Computed values

Crystal & Symmetry & Case & Method & Remark & Result \\
\hline
molybdenum mononitride & Pnma, #62 & Cl in an interstitial position (Clᵢ), host N forced off its site and replaced there by Cl, exposed to 1 bar HCl + 1 bar H₂, compound formation suppressed & DFT (r2SCAN) & not checked against measurements; the defect's cell may have distorted, which slightly raises its energy; the small cell strains the interstitial, raising its energy & log10 of the equilibrium concentration of dissolved Cl in atoms per host atom at 100 °C -96.5; log10 of the equilibrium concentration of dissolved Cl in atoms per host atom at 400 °C -55.9; log10 of the equilibrium concentration of dissolved Cl in atoms per host atom at 800 °C -37.0 \\
CaMgSi₂O₆ in non-crystalline form & - & reaction Ca-O + H2 → Ca-H + H-O of one molecule with one Ca-O bond, at one 2.24 Å bond picked for a low transition state, with the attacked Ca bonded to 5 O, and the leaving O to 1 Si, 1 Mg and 1 Ca at angles of 99° and 107° to the bond & r2SCAN+rVV10 & this method missed its lab check on reaction energies; a learned potential made the glass; other bonds change too; the search is unsure in glasses with a metal; the attacked bond doesn't fully break & ΔG_r (T = 25 °C, p_i = 1 bar for every gas) 1.28 eV; ΔG_r (T = 400 °C, p_i = 1 bar for every gas) 1.79 eV; ΔG_r (T = 900 °C, p_i = 1 bar for every gas) 2.48 eV \\
a-InGaZnO (In:Ga:Zn = 2:1:3) & - & hydroxyl's O at interstitial H (charge +1) & LAK with a full core hole on r2SCAN geometries & such values missed their lab check; a learned potential made the glass; some sites include a lasting rearrangement of the glass & average defect-induced shift in the absorption onset of the O K edge, same atom with and without the defect, for the 5 absorbing sites bonded to 1 In, 1 Ga and 1 Zn 1.65 eV; site-averaged O K-edge onset shift ΔE_onset for O bonded to 1 In and 2 Zn (5 sites, relative to the same atom in the defect-free cell) 1.92 eV; O K-edge NEXAFS onset shift from the defect-free reference at the same atom, averaged over 5 sites with 3 Zn nearest neighbors 2.10 eV; O K-edge absorption centroid shift relative to the same atom without the defect, averaged over 29 sites 0.99 eV; defect-induced shift of the O K-edge XAS centroid for the same atom (lowest of 29 sites) 0.44 eV; maximum signed shift among 29 sites of the O K-edge NEXAFS centroid from that of the same atom in the defect-free cell 1.43 eV \\
isolated Al adatom at the B-type step (triangular microfacet) on Au(111) & - & - & transition-state theory on PBEsol with r2SCAN+rVV10's prefactor & the same calculation in r2SCAN+rVV10 missed its lab check on barriers; the adatom is metastable, as it's lower once it enters or rearranges the surface; the prefactor is assumed, and may be tenfold off; only a scale, as the barrier is under 3 kT & exchange rate per path for step descent at 25 °C 1.2e+12 s⁻¹; exchange rate per path for step descent at 100 °C 1.5e+12 s⁻¹; exchange rate per path for step descent at 250 °C 1.9e+12 s⁻¹; exchange rate per path for step descent at 400 °C 2.2e+12 s⁻¹ \\
aqueous-phase oxidation of Si(GeH₃)(OH)₂-GeH₃ (a cluster representing SiGe) at the Si-Ge bond by the HO₂⁻ ion & - & explicit solvation by 2 extra waters, 1 molar etchant, oxidation in more than one elementary step & r2SCAN-D4/SMD//B3LYP-D4 & this method missed its lab check; the change with temperature is unreliable; rough, as its top isn't a saddle; ωB97M-V's barriers for Ge and SiGe are far above those from measured etch rates & log₁₀(k_TST/s⁻¹) per bond (80 °C, [etchant] = 1 M) 7.5 \\
Ge(111) with one F on each top Ge atom & - & etch step (*Ge)3GeF + Cl2(g) → (*Ge)2GeClF + *GeCl (Cl2 breaking the Ge-Ge back bond), surface area of 1.25 nm² per cell & rev-vdW-DF2//r2SCAN+rVV10 & not checked against measurements; a ligand bridges two atoms, which the equation doesn't show; other bonds change too & reaction energy referenced to the separated reactants -1.14 eV \\
cubic yttria & - & vacancy–Ge defect pair (VY–GeY), charge -1, spin 1/2, on the Y site with 6 O at a mean 2.28 Å and the Y site with 6 O at a mean 2.28 Å, about C1 symmetry, nucleus: Y with 6 O at 2.20 to 2.50 Å, 2.22 Å from the atom with the most spin & hybrid DFT (HSE06) & this charge is never the stable one; the isotropic part lacks core polarization & yttrium-89 principal hyperfine coupling closest to zero 7.89 MHz; intermediate-magnitude principal value of the ⁸⁹Y hyperfine tensor 8.50 MHz; largest-magnitude principal component of A(⁸⁹Y) 8.74 MHz \\
Hf₀.₅Zr₀.₅O₂ in the polar orthorhombic Pca2_1 structure with La replacing 6.25% and Gd replacing 6.25% of the cations, charge-balanced by vacancies on 3.12% of the O sites & - & stress-free, single Hf₁₄Zr₁₄La₂Gd₂O₆₂ special quasirandom structure, lowest-barrier path found without constraints for polarization reversal in 32 formula units & r2SCAN+rVV10 & not checked against measurements & energy barrier for polarization reversal 81.8 meV per formula unit \\
RhCl adsorbed on Si-terminated MnP-type RhSi(011) (axes b < a < c) precovered with 7.6 Cl per nm² & - & 1.58 nm² cell & RPBE//rev-vdW-DF2 & the same calculation in rev-vdW-DF2 missed its lab check on clean surfaces; the surface itself rearranges; the layer rearranges into a higher form than its reference, and a lower one may exist & energy of formation from Rh(s), HCl(g) and H₂(g) 1.02 eV \\
a-InGaZnO (In:Ga:Zn = 3:2:1) & - & O atom (bonded to 2 In, 1 Ga and 1 Zn; to 3 In and 1 Ga without the defect; 2.61 Å from the defect) at an O vacancy with one H 6.8 Å away (charge +1; as H on metal; the missing O was bonded to 2 In, 1 Ga and 1 Zn; the metals nearest to the vacant site are Zn at 1.9 Å, In at 1.9 Å, Ga at 2.3 Å, In at 2.5 Å and In at 3.4 Å) & LAK on r2SCAN geometries & such values missed their lab check; a learned potential made the glass; includes a lasting rearrangement of the glass; the sign means little, as η is near 1 & ¹⁷O quadrupolar coupling constant C_Q 3.07 MHz \\
bare Pt(111) & - & ordered monolayer of the amine C6H7N (R-NH2 → RNH2*, R = phenyl), 3.75 molecules per nm², 1 per cell & rev-vdW-DF2 & this kind of calculation missed its lab check; such changes were mostly too negative & work function change upon coating -2.68 eV \\
cobalt disilicide & Fm3̄m, #225 & substitutional Fe on the Si site (FeSi) & optB86b-vdW on r2SCAN geometries & not checked against measurements & dissolution energy of Fe with elemental bulk Fe and Si as reference states 0.87 eV \\
C & Fd-3m & Ni on C's site, charge -2, spin 1, about C3v symmetry, nucleus: Ni with 4 C at 1.77 to 1.78 Å, part of the defect and with the most spin & r2SCAN on HSE06 geometries & transition-metal guests' couplings missed their lab check; much of the isotropic part may be the PAW potential's error; the orbital term is left out, and may be large & ⁶¹Ni isotropic hyperfine coupling constant a_iso 22.6 MHz \\
SiH2(NHtBu)2 adsorbed on bare TiN(111), ending in Ti & - & undissociated, 0.68 molecules/nm² & r2SCAN+rVV10 & this method missed its lab check; the slab's magnetism is unchecked; the slab's magnetism is probably much exaggerated; at best metastable, as a reacted form is lower in r2SCAN+rVV10 & E_ads (negative for stable adsorption) -3.57 eV \\
phase change BeCl₂ (solid) → BeCl₂ (gas) & - & framework structure (I41/acd), 16 formula units in the primitive cell & rev-vdW-DF2 & this method missed its lab check on differences between like compounds & Δ_subE_ZPE -3.9 kJ/mol \\
Ru(0001), with a full layer of H in fcc hollows & - & N atom (in a molecule with no bond to the surface; bonded to 2 C and Si) of intact adsorbed trimethyl(pyrrolidino)silane, coverage 0.99 per nm² & r2SCAN on r2SCAN+rVV10 geometries & - & ground-state QTAIM charge of N -1.47 e \\
a single Rh adatom on Ni(100) & - & - & transition-state theory on RPBE & the same calculation in r2SCAN+rVV10 missed its lab check on barriers & k_hop per path along the easiest direction (T = 25 °C) 0.023 s⁻¹; k_hop per path along the easiest direction (T = 100 °C) 16 s⁻¹; k_hop per path along the easiest direction (T = 250 °C) 27000 s⁻¹; k_hop per path along the easiest direction (T = 400 °C) 1.6e+06 s⁻¹ \\
a-SiBCN containing 8 at.% H (Si₂₈B₂₄N₅₄C₈H₁₀ cell) & - & reaction B-N + CH3OH → B-OCH3 + H-N of one molecule with one B-N bond, bond with the minimum transition-state energy among those sampled & r2SCAN on r2SCAN+rVV10 geometries & barely checked against measurements; the glass is a bond-switching model; this glass's gap and easiest reactions may be those of defects; probably about 0.2 eV too low, to judge by coupled cluster on molecules; the molecule may have easier ways to react; the attacked bond doesn't fully break & activation energy E_a from the lowest-energy pre-reaction state at the bond 0.06 eV \\
wurtzite gallium nitride & - & substitutional Os on the Ga site (OsGa), charge +3, spin 1, about C3v symmetry, nucleus: Ga with 4 N at 1.91 to 2.07 Å, 3.27 Å from the atom with the most spin, mean of 6 alike & r2SCAN on HSE06 geometries & the isotropic part lacks core polarization; in a test radical the isotropic part was over 25% off the all-electron value & A_iso(⁶⁹Ga) 20.2 MHz; anisotropic part (A∥ − a_iso)/2 of the ⁶⁹Ga hyperfine interaction 3.83 MHz \\
zincblende gallium phosphide & - & Ga antisite on the P site (GaP), charge -1, spin 1/2, about Cs symmetry, nucleus: Ga with 1 Ga at 2.36 Å and 3 P at 2.36 to 2.40 Å, 2.36 Å from the atom with the most spin, mean of 2 alike & PBEsol on HSE06 geometries & the isotropic part lacks core polarization & A_iso(⁶⁹Ga) 63.6 MHz; anisotropic part (A∥ − a_iso)/2 of the ⁶⁹Ga hyperfine interaction 9.35 MHz \\
monoclinic hafnia & P2₁/c, #14 & Si–La defect pair (SiHf–LaHf), charge 0, spin 1/2, about C1 symmetry, nucleus: O with 3 Hf at 2.05 to 2.12 Å, 2.68 Å from the atom with the most spin & r2SCAN on HSE06 geometries & a lower, rearranged state exists; in a test radical the isotropic part was over 25% off the all-electron value & isotropic hyperfine parameter a for ¹⁷O -6.13 MHz; axial component of the ¹⁷O hyperfine tensor, (A∥ − A_iso)/2 -4.18 MHz \\
amorphous ternary oxide containing indium and gallium in a mole ratio of 1 to 1 & - & O atom (neighbours Ga at 1.84 Å (which has 4 O), Ga at 1.84 Å (4 O), In at 2.16 Å (6 O); 3.86 Å from the defect) at an O vacancy (charge 0; the missing O was bonded to 1 In and 2 Ga; nearest metals Ga at 1.4 Å, In at 1.9 Å, Ga at 2.2 Å, In at 3.6 Å and Ga at 3.7 Å), 1 eV smearing, energy calibration from the experimental ZnO peak position & LAK with a full core hole on r2SCAN geometries & such values missed their lab check; a learned potential made the glass & rising-edge energy at 0.25 Mb in the O K-edge absorption spectrum 532.19 eV; spectral centroid E_c of the oxygen K-edge absorption in the range 528 to 548 eV 539.03 eV; location of the 1st of 4 maxima in the O K-edge absorption cross-section 533.7 eV; photon energy of O K-edge absorption peak 2 of 4 537.5 eV; oxygen K-edge NEXAFS peak position (3rd peak out of 4) 542.0 eV; position of the 4th of 4 absorption peaks at the O K edge 546.1 eV \\
amorphous ternary oxide containing gallium and zinc in a mole ratio of 1 to 2 & - & Zn atom (bonded to 4 O; 3.59 Å from the defect) at an O vacancy holding one H (charge -1; as H on metal; the missing O was bonded to 1 Ga and 2 Zn; nearest metals Zn at 1.5 Å, Ga at 1.6 Å, Zn at 1.9 Å, Ga at 3.2 Å and Zn at 3.2 Å) & DFT (r2SCAN) & such values missed their lab check; a learned potential made the glass; metals trap two of the electrons, and in HSE06 such forms are almost never as stable as charge +1 & ⁶⁷Zn quadrupole coupling C_Q (eQV_zz/h) 23.6 MHz; quadrupole asymmetry parameter η 0.20 \\
decomposition of adsorbed HfH(NH₂)F to adsorbed HfHF and adsorbed NH₂ on Hf/N-terminated HfN(100) & - & - & RPBE//rev-vdW-DF2 & - & forward activation barrier from the adsorbed reactant 1.18 eV \\